First-principles data

amorphous Ga2O3, Ga atom (bonded to 4 O; 3.64 Å from the defect) at an O vacancy (charge 0; the missing O was bonded to 3 Ga; nearest metals Ga at 1.6 Å, Ga at 1.6 Å, Ga at 2.7 Å, Ga at 3.1 Å and Ga at 3.6 Å)
functional: LAK on r²SCAN geometries
remark: such values missed their lab check; a learned potential made the glass
⁷¹Ga C_Q: 26.4 MHz

polar orthorhombic HfO2 with Ti substituting for 12.5% of the cations, (001) epitaxial film, biaxial strain of +2%, alloy modelled by one Hf28Ti4O64 SQS, spatially uniform switching via a tetragonal structure
functional: r²SCAN+rVV10
remark: not checked against measurements; the tetragonal structure is distorted
ΔE between final and initial polarization states, E_final − E_initial, with dopants kept on their original sites: 5.3 meV per formula unit
c-axis spontaneous polarization, half the polarization change on switching: 40.5 μC cm⁻²

WZ Al0.86Sc0.14N(0001) between (0001)-oriented cobalt plates with no voltage across them, t = 8 cation layers, cation-ordered alloy (minority species in zigzag chains), Co (hcp) lattice-matched to the film by straining the metal, abrupt monodomain model
functional: r²SCAN+rVV10
remark: not checked against measurements; an electrode reconstructed
mid-film out-of-plane polarization as a fraction of the bulk value: 100 %

reaction Sc(CH3NC(CH3)NCH2)Cp2* → ScCp2* + CH3NC(CH3)NCH2* on Sc/Si-terminated ScSi(010) (axes c < a < b)
functional: harmonic transition-state theory on r²SCAN+rVV10//rev-vdW-DF2
remark: the same calculation in rev-vdW-DF2 missed its lab check on barriers; an adsorbate's ring lies on the surface, and has nearly left its metal; only an estimate, as no saddle converged
log₁₀ of the forward rate constant kf (s⁻¹) at 200 °C: 1.5
log₁₀ of the forward rate constant kf (s⁻¹) at 300 °C: 3.4
log₁₀ of the forward rate constant kf (s⁻¹) at 400 °C: 4.8

free-standing (001) slab of monoclinic (P21/c) HfO2 with 6 cation layers, bare 2×1 supercell of 53 Å² with 1 Ca substituting for Hf and 1 O vacancy, dopants in cation layer 2 from the surface
functional: r²SCAN+rVV10
remark: this method missed its lab check; includes a lasting rearrangement of the host; includes a move of the O vacancy to the surface
segregation energy of calcium relative to the middle of the film, negative if favourable: -0.942 eV per Ca

one Al atom filling a monovacancy 3.1 Å beneath the W(100) surface
functional: RPBE on rescaled rev-vdW-DF2 geometries
remark: the same calculation in rev-vdW-DF2 missed its lab check on pure metals
formation energy of substitutional Al on the W site (referenced to the elemental solids): 0.00 eV
seg. energy (ref. like site at depth 4.6 Å, negative favors this site): -0.46 eV

gaseous RuH2(CO), name: carbonyldihydridoruthenium
functional: binary-encounter-Bethe (BEB) theory on G0W0 levels//ωB97X-D3(BJ)
remark: not checked against measurements
Maxwellian-averaged ionization rate coefficient at an electron temperature of 2 eV: 5.4e-16 m³/s
Maxwellian-averaged ionization rate coefficient at an electron temperature of 3 eV: 3.6e-15 m³/s
Maxwellian-averaged ionization rate coefficient at an electron temperature of 5 eV: 1.9e-14 m³/s
Maxwellian-averaged ionization rate coefficient at an electron temperature of 10 eV: 8.6e-14 m³/s

Ag (space group Fm-3m), free-standing 0.71 nm thick (111) film, 3 atomic layers, with 6.9 Cl atoms/nm² adsorbed in an ordered layer on the top face
functional: r²SCAN
relaxed interlayer distance between layers 1 and 2 from the top: 2.333 Å
relaxed interlayer distance between layers 2 and 3 from the top: 2.365 Å

ruthenium (Ru) (space group P6_3/mmc, hexagonal), random distribution of Mo on the Ru sublattice, 12.0 for every 100 atomic sites of the perfect crystal
functional: LDA on PBEsol geometries
g(EF), electronic density of states per atom at the Fermi level: 0.77 states/(eV atom)

a-InGaZnO4 (6.9 OH/nm²), N atom (bonded to 2 C and Hf; N-C 1.45 Å, N-Hf 2.01 Å; one of 2 alike) of intact adsorbed Hf(NEtMe)4, adsorption density 0.43 nm⁻²
functional: r²SCAN+rVV10
remark: one small patch, and a learned potential made the glass; the surface is metastable, as it has a lower form; at best metastable, as a reacted form is lower
vertical position with respect to the top non-H surface atom prior to adsorption: 0.9 Å

bare WC(0001), ending in W, ordered monolayer of the carboxylic acid C11H5F17O2 (R-COOH → RCOO* + ½ H2, R = 1H,1H,2H,2H-perfluorodecyl), molecules packed at 2.28 per nm², 1 to a cell
functional: rev-vdW-DF2
remark: this kind of calculation missed its lab check; such changes were mostly too negative; a carboxylate has bent over, and binds through its carbon too
work function shift relative to the uncoated surface: -0.30 eV

CH3CH2I* → CH3CHI* + H* on acac-precovered Ir(111) (3.1 acac/nm²), 1.61 nm² cell, acac: acetylacetonate
functional: RPBE//rev-vdW-DF2
remark: not checked against measurements; the layer rearranges into a higher form than its reference, and a lower one may exist; the layer rearranges into a lower form than its reference; the layer has a lower arrangement that the search missed; the search may have missed a lower arrangement of the layer
energy change of the surface reaction, each species adsorbed on its own: 2.80 eV

amorphous phase of In-Ga-Zn-O with 2:3:1 cation stoichiometry, Zn atom (bonded to 5 O; 3.98 Å from the defect) at an O vacancy (charge 0; the missing O was bonded to 2 In, 1 Ga and 1 Zn; nearest metals Zn at 1.6 Å, Ga at 1.7 Å, In at 2.4 Å, In at 2.6 Å and In at 3.5 Å)
functional: r²SCAN
remark: such values missed their lab check; a learned potential made the glass
⁶⁷Zn C_Q: 37.3 MHz
asymmetry parameter of the nuclear quadrupole interaction: 0.33

hexagonal lanthanum oxide, Hf-vacancy pair (Hf_La–V_La), charge -1, spin 1/2, about C1 symmetry, nucleus: La with 7 O at 2.36 to 2.86 Å, 2.86 Å from the atom with the most spin
functional: HSE
remark: this charge is never the stable one; not fully relaxed; the isotropic part lacks core polarization
A_iso(¹³⁹La): -23.0 MHz
axial component T of the ¹³⁹La A-tensor (A∥ = a_iso + 2T): -1.73 MHz

amorphous phase of In-Ga-Zn-O with 1:4:1 cation stoichiometry, Ga atom (with a share of the trapped electrons; neighbours O at 1.88, 1.89 and 1.97 Å; nearest metal Zn at 2.33 Å; 3.94 Å from the defect) at interstitial H (charge -1; as a hydroxyl; nearest metals Zn at 2.4 Å, Ga at 2.5 Å, Zn at 2.6 Å, Ga at 2.6 Å and In at 3.1 Å)
functional: r²SCAN ΔSCF
remark: not checked against measurements; a learned potential made the glass; metals trap two of the electrons, and in HSE06 such forms are almost never as stable as charge +1; includes a lasting rearrangement of the glass; without the cell's charged background, about 0.2 eV higher per unit of positive charge
EB(Ga 2p) − ⟨EB(Ga 2p, defect-free film)⟩: -0.75 eV

diamond-cubic germanium (space group Fd-3m, cubic), As-As pair (As_Ge–As_Ge), lowest formation energy configuration for each q
functional: HSE
remark: the pair may not be bound
minimum eigenvalue of the elastic dipole tensor P(q = +1), electron chemical potential at the VBM (positive for a defect that expands the host): 0.5 eV
intermediate principal value of the elastic dipole tensor (positive = expansive) for charge state +1, Fermi level at the VBM: 0.5 eV
P1 in the +1 charge state for EF = Ev (elastic dipole principal values ordered P1 ≥ P2 ≥ P3, positive for dilatation of the crystal): 9.2 eV

(101)-oriented alpha-cristobalite SiO2 with a silanol number of 4.9 OH/nm2 (all single silanols), reaction O-Ta(NMe2)4* + OH → O-Ta(NMe2)3(NMeCH2)* + H2O (hydrogen abstraction by a radical; following O-H* + Ta(NMe2)5 → O-Ta(NMe2)4* + HNMe2; the grafted Ta is bonded to one O of the surface), 1.63 nm² surface cell
functional: rev-vdW-DF2//r²SCAN+rVV10
remark: not checked against measurements
energy of the separated products relative to the separated reactants: -1.60 eV
energy of the adsorbed products relative to the separated reactants, prior to desorption: -1.83 eV
energy of desorption of the volatile reaction product: 0.23 eV

nickel (Ni) (space group Fm-3m, cubic), close-packed B-type step (triangular microfacet) on the (111) surface, no reconstruction, monolayer-high, from the (221) vicinal surface with 7.1 Å wide terraces
functional: r²SCAN+rVV10 on rescaled PBEsol geometries
remark: such dipoles came out smaller than the few measured ones
electric dipole moment of one repeat length of step (positive for work function change ΔΦ < 0): 0.158 D

zinc-blende GaP (space group F-43m), Mg on Ga's site next to interstitial H, charge 0, Cs symmetry, atom: the defect's Mg, with 1 H and 3 P as neighbours
functional: r²SCAN
remark: the cell may be too small
largest principal self-force constant with all other atoms frozen: 11.8 eV/Å²
middle eigenvalue of the on-site force-constant matrix with all other atoms held fixed: 10.6 eV/Å²
on-site IFC (softest axis, other atoms fixed): 3.15 eV/Å²

Mo/o-Hf0.5Zr0.5O2/Mo stack in short circuit ((001)-oriented Pca2_1 film, (110)-oriented metal), 8 cation planes, ordered alloy, bcc Mo strained to fit the film, single-domain abrupt model, P vs cubic fluorite, P↑ (bottom to top), one added H atom between cation planes 6 and 7 from the bottom, one per 79 Å², zero net charge, planes counted from the interface that P points away from
functional: r²SCAN+rVV10
remark: not checked against measurements
mean Bader charge per cation in cation plane 1: 2.44 e
mean Bader charge per cation in cation plane 2: 2.67 e
mean Bader charge per cation in cation plane 3: 2.67 e
mean Bader charge per cation in cation plane 4: 2.67 e
mean Bader charge per cation in cation plane 5: 2.67 e
mean Bader charge per cation in cation plane 6: 2.67 e

amorphous In-Ga-Zn oxide (In:Ga:Zn = 5:1:6), O atom (neighbours Zn at 1.94 Å (which has 4 O), Zn at 2.00 Å (4 O), In at 2.11 Å (4 O), In at 2.11 Å (6 O); 2.87 Å from the defect) at an O vacancy holding two H (charge 0; as two H on metals; the missing O was bonded to 1 In and 2 Zn; nearest metals Zn at 1.9 Å, In at 2.1 Å, Zn at 2.1 Å, Zn at 2.8 Å and Zn at 3.0 Å)
functional: r²SCAN
remark: not checked against measurements; a learned potential made the glass; includes a lasting rearrangement of the glass; with the core hole its sign may differ
O 1s BE shift (initial state only) vs. mean O BE of the defect-free film: -0.30 eV
initial-state contribution to the O 1s binding energy shift, referenced to the same atom with no defect present: -0.34 eV

rutile GeO2 (P42/mnm) with W/(W+Ge) = 2.08% (7.5×10²⁰ cm⁻³), neutral dopants in periodic images, cell of undoped host at r2SCAN, D2h, no SOC
functional: LAK on r²SCAN geometries
remark: not checked against measurements; another form is close in energy, and other methods may prefer it
electron–dopant scattering potential (rms matrix element × cell volume) for states 0.62 Å⁻¹ apart and 1.07 eV from the band edge: 30 eV Å³

wurtzite GaN (space group P63mc), Fe on Ga's site next to interstitial N, net spin 3 μB at charge +1 and 4 μB at charge 0, in a metastable form at charge +1
functional: HSE
remark: may be a broken-symmetry spin state; such energies were too low in their lab check
vertical emission energy for radiative capture of an electron by the defect in charge state +1: 0.98 eV
vertical defect-to-conduction-band transition energy, initial charge 0: 2.30 eV
vertical optical emission energy, defect to valence band, charge 0 before capture: 0.92 eV
vertical photoionisation energy for hole release from charge state +1: 2.24 eV

splitting of surface-bound H2O2 into surface-bound OOH and H on the rhodium (111) surface already carrying 1.9 ethylcyclopentadienyl ligands per square nanometer, 1.57 nm² surface supercell
functional: harmonic transition-state theory on r²SCAN+rVV10//rev-vdW-DF2
remark: the same calculation in rev-vdW-DF2 missed its lab check on clean surfaces' barriers; the slab's lower magnetic state isn't used; may be too fast, as any rise to the separated fragments isn't counted; a reactant or product has no intact minimum
log₁₀ of the forward rate constant kf (s⁻¹) at 200 °C: 8.7
log₁₀ of the forward rate constant kf (s⁻¹) at 300 °C: 9.4
log₁₀ of the forward rate constant kf (s⁻¹) at 400 °C: 9.9